H adatom on clean NiAl(110) (coverage of 1.08 nm⁻²) was studied in vdW-DF2, where its shortest H_ads–Ni_surf bond distance equals 1.74 angstrom.